Calculated properties

r2SCAN predicts that the recoil ejection of MoCl from the surface of initially clean Mo(100) with 1.3 Cl atoms added per nm² (kick along the outward normal to the group MoCl as a whole with ligands that it shared with its neighbours, which has 9 Mo-Mo and 1 Cl-Mo bonds to the surface and whose Mo lies 2.11 Å below the highest atom, 0.79 nm² cell at 0 K) has a mean length of its Mo-Mo bonds to the surface (before the kick) of 2.96 Å, a length of its Cl-Mo bond to the surface (before the kick) of 2.50 Å, a Mo-Cl bond length within the group (before the kick) of 2.50 Å, a total Bader charge of the group (before the kick) of -0.43 e, a Bader charge of the kicked Mo (before the kick) of 0.19 e and a mean Bader charge of the Mo bonded to it (before the kick) of 0.02 e.